First-principles data

monoclinic Pt3S2Se4 in C2/m, No. 12 was studied in DFT (LDA) (remark: doubtful), where its density of states within about 0.2 eV of the Fermi level equals 0.189 states/eV per atom.